First-principles data

Calculations on Hf3TaC4 (R-3m) with r²SCAN yield a formation energy of -1.01 eV per atom.

With r²SCAN, we obtain for Li3VS4 (P-43m) a formation energy of -1.26 eV per atom.

Calculations on Gd3PdAl5 (P-62m) with r²SCAN yield a formation energy of -0.65 eV per atom.

With r²SCAN, we obtain for Th2Ta3O11 (Cm) a formation energy of -3.37 eV per atom.

With r²SCAN, we obtain for Th2Ni17-type Lu2Co17 a formation energy of -0.08 eV per atom.

Calculations on NaMnB2O5 (C2/c) with r²SCAN yield a formation energy of -2.39 eV per atom.

With r²SCAN, we obtain for GdYF6 (P21/m) a formation energy of -4.45 eV per atom.

With r2SCAN+D4, we obtain for PICl6 (P-421m) a formation energy of -0.69 eV per atom.

Calculations on γ-zirconium monohydride (P42/mmc) with r²SCAN yield a formation energy of -0.49 eV per atom.

Calculations on Mg3V2O5 (R3m) with r2SCAN+U yield a formation energy of -2.67 eV per atom.

Calculations on Na2PbI4 (I4/mmm) with r2SCAN+rVV10 yield a formation energy of -1.13 eV per atom.

With r2SCAN+U, we obtain for CrTiSbO6 (P42nm) a formation energy of -2.43 eV per atom.